Simulation summary

formula, space group, functional, net magnetic moment μ [μB/atom]
triclinic Cl7 H3 N1 Sb1, P1, DFT (r2SCAN), 0.0
trigonal H4 Te1 Y2, P-3m1, r2SCANh, 0.0
CuB9N9I, P-6, r2SCAN+rVV10, 0.0
monoclinic Cd1 Na1 O3 Y1, C2/m, r2SCAN+rVV10, 0.0
rhombohedral Al1 C2 Na1 O6, R3, DFT (r2SCAN), 0.0
Mg(HF)2(BF4)2, P21/c, r2SCAN+rVV10, 0.0
Lu2RhAuSb2, I-42d, DFT (PBE), 0.0
trigonal Ca1 Cu2 Te2, P-3m1, DFT (r2SCAN), 0.0